Calculated properties

rhombohedral Sc4Zr15N20 (R-3m); a learned potential, on a structure that the potential relaxed and DFT didn't; V_MLIP (MLIP-relaxed geometry, not DFT-relaxed) 11.82 Å3/atom; formation energy from a machine-learning potential on its own relaxed structure without DFT relaxation -1.866 eV atom⁻¹; ML-potential decomposition energy (negative if stable, structure relaxed by the potential and not by DFT) 67 meV per atom
hexagonal Co4IrPd4 (P63/mmc); r2SCAN (remark: the magnetic order is undecided); net magnetic moment μ 0.09 μB/atom
rhombohedral Ca3La2Ni6 (R-3m); r2SCAN+rVV10; average surface energy of the equilibrium crystal shape 0.82 J/m2; largest {hkl} Wulff area fraction 44 %; particle flatness (Wulff model) 2.44; equilibrium crystal shape (ECS) elongation 1; formation energy of a 5 nm nanoparticle 0.018 eV atom⁻¹
cubic LiSc3Pd2 (Fd-3m); r2SCAN; mean atomic volume 18.3 Å3/atom